{"formula": "tetragonal Ca3Cu", "sg": "P4/mmm, tetragonal", "case": "point defect Zr_Ca (12-fold site), 1 of 24 replaced", "xc": "r²SCAN", "mean density of states in a window of roughly ±0.4 eV centred on EF [states/eV per atom]": 0.959}